First-principles data

| Compound | Space group | Method | Shear modulus [GPa] | Young's modulus [GPa] |
|---|---|---|---|---|
| VW2B4 | Immm | r²SCAN | 220 | 538 |